Computed values

According to DFT (PBE), the (110) facet of hafnon (hafnium silicate) (t_film = 9.3 Å) (remark: doubtful: it includes the strain energy of another functional's geometry) has a γ_surf of 1.16 J/m². According to MACE-MPA-0 (machine-learned potential), the (110) surface of zinc-blende HgSe in F-43m (15.5 Å film) has a γ_surf of 0.13 J/m². At the PET-OMAD-S (machine-learned potential) level, the (100) facet of GdFeO3-type barium zirconium sulfide (t_film = 10.6 Å) shows a γ_surf of 0.59 J/m². At the TPSS level, the (110) facet of InSb (indium antimonide) (t_film = 11.7 Å) (remark: doubtful: it includes the strain energy of another functional's geometry) shows a γ_surf of 0.35 J/m². According to DFT (PBE), the (001) facet of ε-FeSi-type nickel monosilicide (t_film = 9.0 Å) has a γ_surf of 0.83 J/m². According to DFT (PBE), the (110) facet of Al2CuNi in P4/mmm (t_film = 4.1 Å) has a γ_surf of 1.27 J/m². According to MACE-MPA-0 (machine-learned potential), the (11-20) surface of InGaAlSb3 in P3m1 (4.4 Å film) has a γ_surf of 0.37 J/m². At the DFT (r2SCAN) level, the (11-20) surface of CaGaGeH in P3m1 (8.3 Å film) shows a γ_surf of 0.86 J/m². According to WC, the (110) surface of ScAlN2 in P4/mmm (8.5 Å film) (remark: doubtful: it includes the strain energy of another functional's geometry) has a γ_surf of 1.09 J/m². According to DFT (r2SCAN), the (100) facet of GaNi2CeAs in I4mm (t_film = 8.1 Å) (remark: doubtful: it includes the strain energy of another functional's geometry) has a γ_surf of 1.40 J/m². At the PET-MAD-S 1.6 (machine-learned potential) level, the (11-20) facet of ZnCdAsI in R3m (t_film = 4.4 Å) shows a γ_surf of 0.19 J/m². At the PET-OMat-S (machine-learned potential) level, the (10-10) facet of delta′-niobium nitride in P63/mmc (t_film = 7.7 Å) shows a γ_surf of 1.74 J/m². At the PET-OMat-S (machine-learned potential) level, the (110) facet of Mo2W3 in I4/mmm (t_film = 8.9 Å) shows a γ_surf of 3.03 J/m². At the MACE-MPA-0 (machine-learned potential) level, the (110) surface of TiCoNiAl in P4mm (8.4 Å film) shows a γ_surf of 1.76 J/m². According to MEAM (force field), the (0001) facet of dhcp silver (t_film = 4.7 Å) has a γ_surf of 0.82 J/m². Measurements on Ag (Fm-3m) find a mean surface energy of 1.14 J/m². According to MACE-MPA-0+D3(BJ) (machine-learned potential), the (11-20) facet of CuPt-ordered GaInSb2 (t_film = 9.1 Å) has a γ_surf of 0.58 J/m². At the DFT (PBE) level, the (110) facet of CuAsN2 in I-42d (t_film = 4.8 Å) (remark: doubtful: it includes the strain energy of another functional's geometry) shows a γ_surf of 0.52 J/m². At the EAM (force field) level, the (11-20) facet of Al7Ni in P-6m2 (t_film = 7.1 Å) shows a γ_surf of 1.13 J/m². According to DFT (PBE), the (001) facet of AgZrGe in I4/mmm (t_film = 7.2 Å) (remark: doubtful: it includes the strain energy of another functional's geometry) has a γ_surf of 1.33 J/m². At the DFT (PBEsol) level, the (010) facet of Ca2CuO3 (dicalcium cuprate) in Immm (t_film = 3.8 Å) shows a γ_surf of 1.19 J/m². At the DFT (PBE) level, the (101) surface of L10 FePt in P4/mmm (4.4 Å film) (remark: doubtful: it includes the strain energy of another functional's geometry) shows a γ_surf of 1.89 J/m². At the MACE-MPA-0 (machine-learned potential) level, the (111) facet of fluorite-type titanium hydride (t_film = 17.9 Å) shows a γ_surf of 1.42 J/m². At the DFT-LDA level, the (001) surface of α-cristobalite SiO2 in P41212 (5.2 Å film) shows a γ_surf of 2.29 J/m². In experiments on SiO2 (phase not stated), the mean surface energy is 0.287 J/m². According to PW91, the (010) facet of CoFeAs2 in Pmn21 (t_film = 15.6 Å) (remark: doubtful: it includes the strain energy of another functional's geometry) has a γ_surf of 2.05 J/m².